First-principles data

Crystal & Space group & System & Functional & Result \\
\hline
InGa4Sb5 & R3m & at 4.5 GPa & r²SCAN & change in volume -7.200 % \\
EuAuGe & P-6m2 & - & PBEsol+SOC & largest spin moment on one atom 6.436 μB; largest orbital moment on one atom, in size 0.469 μB \\
Al$_2$Ca$_2$O$_5$ & Fmmm & - & GGA-PBEsol & mean electronic relative permittivity 3.461; long-wavelength refractive index (mean over directions) 1.861 \\
VIr & I41/amd & - & PBEsol+DMFT & largest lasting moment of a d shell in the paramagnet 0.285 μB; largest instantaneous moment of a d shell 1.854 μB; mass enhancement of the quasiparticles 1.277 \\